At the TASK level, Al2CF2 in R-3m (remark: doubtful) shows a hole effective mass mh* harmonically averaged over directions of 0.529 m_e.

According to DFT (r2SCAN), Ru2BaSb2 in I4/mmm has a calculated density of 7.859 g/cm³, an avg. NN distance rNN of 2.791 Å, a unit-cell edge length a of 4.465 Å, a lattice constant c of 12.36 Å and an average Ru-site bond length (4 nearest neighbors) of 2.580 Å.